1. monoclinic HfO2 [P21/c], Mn on Hf's site, net spin 4 μB at charge -1 and 5 μB at charge -2: r²SCAN (remark: the host also self-traps holes; such values missed their lab check) emission width at 0 K (hole capture at charge -2) 0.48 eV